First-principles data

amorphous InGaZnO4, Zn atom (bonded to 4 O; to 5 O without the defect; 2.26 Å from the defect) at an O vacancy holding one H (charge +1; as H on metal; the missing O was bonded to 2 In and 1 Zn; nearest metals In at 2.1 Å, In at 2.1 Å, Zn at 2.3 Å, Ga at 2.9 Å and Zn at 3.1 Å)
functional: DFT-r2SCAN
remark: not checked against measurements; a learned potential made the glass; the structure isn't a minimum in HSE06; without the cell's charged background, about 0.2 eV higher per unit of positive charge; with the core hole its sign may differ
Zn 1s binding energy shift without final-state effects, relative to the Zn average in the defect-free film: -0.03 eV
initial-state chemical shift of the Zn 1s XPS binding energy from the same atom's defect-free value: 0.47 eV